Calculated properties

Formula & System & Method & Remark & Result \\
\hline
amorphous SiO2 with 4.1 OH per nm² & reaction [C8H17O3P]H* + MoCl5 → [C8H17O3P]MoCl4* + HCl at a full inhibitor layer of octylphosphonic acid (bound by OctPO3H2 + OH* → PC8H18O3* + H2O; 4.1 per nm²), less one molecule per cell,, 1.45 nm² cell, gas at 10 Pa & transition-state theory on optB88-vdW//r2SCAN+rVV10 & not checked against measurements; from a constrained structure, not a true saddle; one patch of a glass that a learned potential made; the products lie above the transition state; the reference layer relaxed to a lower form; the slab has a lower form; with estimated vibrations & log10 of the rate constant of the reaction from the adsorbed state in s⁻¹ (400 °C) 2.3 \\
amorphous HfO$_{2}$ surface with an OH density of 6.7 nm⁻² & reaction [C6H6N]* + ZnEt2 → Et* + [C6H6N]ZnEt (ZnEt2 = diethylzinc) at a full inhibitor layer of aniline (bound by aniline + OH* → C6H6N* + H2O; 4.2 per nm²), less one molecule per cell,, surface cell area 1.19 nm², p = 10 Pa & transition-state theory on ωB97M-V//r2SCAN+rVV10 & not checked against measurements; no saddle was found; one patch of a glass that a learned potential made; the products lie above the transition state; with estimated vibrations & log10 of the net rate per site in s⁻¹, ignoring competing reactions (150 °C) -10.3; log10 of the net rate per site in s⁻¹, ignoring competing reactions (250 °C) -7.6; log10 of the net rate per site in s⁻¹, ignoring competing reactions (350 °C) -5.7 \\
bare TiN(100) & reaction SiMe2(nOct)(NMe2) → SiMe2(nOct)* + NMe2* (SiMe2(nOct)(NMe2) = (dimethylamino)dimethyl(octyl)silane), 1.78 nm² cell & RPBE//r2SCAN+rVV10 & r2SCAN+rVV10 missed its lab check on barriers; crowded by its periodic images & activation barrier (from the adsorbed state) 1.82 eV \\
clean ruthenium (0001) surface & tricarbonyl(trimethylenemethane)ruthenium adsorbed on a full inhibitor layer of (dimethylamino)trimethylsilane (bound by SiMe3(NMe2) → SiC5H14N* + ½ H2; 1.9 per nm²), 1.57 nm² periodic slab model & r2SCAN+rVV10 & not checked against measurements; it binds more strongly between the inhibitors & molecular adsorption energy (negative if bound) -0.45 eV \\
bare W(110) & HfCl4 adsorbed on a full inhibitor layer of aniline (bound by aniline → C6H6N* + ½ H2; 2.7 per nm²), less one molecule per cell,, 1.48 nm² cell & r2SCAN+rVV10 & not checked against measurements & molecular adsorption energy (negative if bound) -2.68 eV \\
clean copper (110) surface & reaction Ru(tmm)(CO)3 → Ru(tmm)(CO)2* + CO* (Ru(tmm)(CO)3 = tricarbonyl(trimethylenemethane)ruthenium) at a full inhibitor layer of aniline (bound by aniline → C6H6N* + ½ H2; 3.7 per nm²), less one molecule per cell,, 1.08 nm² periodic slab model & r2SCAN+rVV10 & the inhibitors move aside, over an unknown barrier & Bader charge of the reacting Ru atom at the transition state 0.60 e; Bader charge of the reacting C atom at the transition state 0.88 e \\